hexagonal ZnPt2Sc (P6_3/mmc), neutral scandium interstitial, 32-atom cell, chemical potentials of the pure elements
functional: DFT (PBEsol)
formation energy: -1.41 eV

rhombohedral Sc2Y3 (R-3m), neutral yttrium antisite on the scandium site, Y-rich environment, 35 atoms per supercell
functional: r2SCAN meta-GGA
formation energy: 0.18 eV

orthorhombic Zr2Br5Cl (Amm2), neutral missing chlorine atom, 32-atom cell, chemical potentials of the pure elements
functional: r2SCAN+D3(BJ)
formation energy: 4.59 eV

tetragonal MoFr2OCl5 (I4mm), neutral molybdenum interstitial, 36-atom cell, chemical potentials of the pure elements
functional: r2SCAN meta-GGA
formation energy: 3.00 eV

rhombohedral VTa2HfC3 (R3m), neutral hafnium antisite on the vanadium site, 28-atom cell, chemical potentials of the pure elements
functional: PET-OMat-S (machine-learned potential)
formation energy: -0.40 eV

trigonal Zr3HfP4 (P3m1), neutral missing phosphorus atom (site 3 of 4), 32-atom cell, chemical potentials of the pure elements
functional: HSE06 hybrid DFT
remark: doubtful: it includes the strain energy of another functional's geometry
formation energy: 4.14 eV

orthorhombic Cu4Ni3Co (Cmm2), neutral nickel antisite on the copper site (site 3 of 3), 32-atom cell, chemical potentials of the pure elements
functional: r2SCAN meta-GGA
remark: doubtful
formation energy: 0.04 eV

monoclinic TiHf5CN5 (Pm), neutral carbon antisite on the nitrogen site (site 4 of 5), 24-atom cell, chemical potentials of the pure elements
functional: PET-OMat-S (machine-learned potential)
formation energy: 1.36 eV

rhombohedral BiCd2YO6 (R3), neutral oxygen interstitial, 30-atom cell, chemical potentials of the pure elements
functional: r2SCAN meta-GGA
formation energy: 1.35 eV

hexagonal CuSc4C2Sb (P-6m2), neutral missing scandium atom (site 2 of 2), 32-atom cell, chemical potentials of the pure elements
functional: DFT (PBEsol)
formation energy: 3.65 eV

rhombohedral SnPbS2 (R-3m), neutral sulfur antisite on the tin site, 32-atom cell, chemical potentials of the pure elements
functional: r2SCAN meta-GGA
formation energy: 1.74 eV

monoclinic VSbO5 (C2/c), neutral interstitial copper, 28-atom cell, chemical potentials of the pure elements
functional: DFT-LDA
remark: doubtful: it includes the strain energy of another functional's geometry
formation energy: -0.05 eV

orthorhombic MoReV2S8 (Pmm2), neutral missing sulfur atom (next to 2 Re and 1 V), 24-atom cell, chemical potentials of the pure elements
functional: r2SCAN+rVV10
formation energy: 3.18 eV

tetragonal SnCs2Br4I2 (I4/mmm), neutral iodine antisite on the bromine site, 36-atom cell, chemical potentials of the pure elements
functional: HSE06 hybrid DFT
remark: doubtful: it includes the strain energy of another functional's geometry
formation energy: 0.53 eV

monoclinic Hg2Cd5MgTe8 (Pm), neutral missing tellurium atom (site 5 of 8), 32-atom cell, chemical potentials of the pure elements
functional: PET-OMat-S (machine-learned potential)
formation energy: 0.15 eV

BaAlBO3F2 (P63/m), neutral Al vacancy, 48-atom cell, from the pure elements
functional: HSE06 hybrid DFT
remark: doubtful: it includes the strain energy of another functional's geometry
formation energy: 12.87 eV

trigonal Cu2AgPd3 (P-3m1), neutral missing palladium atom (next to 3 Ag, 3 Cu and 6 Pd), 54-atom cell, chemical potentials of the pure elements
functional: DFT (PBEsol)
formation energy: 1.72 eV

monoclinic AlZn8Mg3 (Cm), neutral aluminum antisite on the magnesium site (next to 1 Al, 3 Mg and 12 Zn), 36-atom cell, chemical potentials of the pure elements
functional: OFR2
remark: doubtful: it includes the strain energy of another functional's geometry
formation energy: 0.73 eV

trigonal TiLiRb2Cl6 (P-3m1), neutral rubidium interstitial, 30-atom cell, chemical potentials of the pure elements
functional: BEEF-vdW
remark: doubtful: it includes the strain energy of another functional's geometry
formation energy: 0.19 eV

tetragonal SnHf2Sb3 (P-4m2), neutral interstitial carbon, 24-atom cell, chemical potentials of the pure elements
functional: r2SCAN meta-GGA
formation energy: 1.48 eV

rhombohedral BiCr4Se8 (R-3m), neutral missing chromium atom (site 1 of 2), 26-atom cell, chemical potentials of the pure elements
functional: r2SCAN meta-GGA
formation energy: 1.91 eV

graţianite (Bi2MnS4), neutral missing bismuth atom (7-fold site), 28-atom cell, chemical potentials of the pure elements
functional: optB86b-vdW
remark: not the ground state; doubtful: it includes the strain energy of another functional's geometry
formation energy: 1.82 eV

In3Ga3P4As2 (Pmm2), neutral In vacancy (next to 4 P), 24-atom cell, from the pure elements
functional: SevenNet-l3i5 (machine-learned potential)
formation energy: 3.56 eV

hexagonal Zn9Cu2Ca (P6/mmm), neutral missing copper atom, 36-atom cell, chemical potentials of the pure elements
functional: HSE06 hybrid DFT
remark: doubtful: it includes the strain energy of another functional's geometry
formation energy: 0.65 eV